Simulation summary

PBEsol on r²SCAN geometries run on Mo-site Sn in amorphous Mo2C, average over sites (remark: not checked against measurements; a learned potential made the glass; some hops differ from the host atom's; only 2 sites gave a value; sites were chosen for an easy hop of the host's atom) finished: difference in vacancy-mediated diffusion activation energy from Mo self-diffusion, taken as barrier difference less vacancy binding energy = -1.09 eV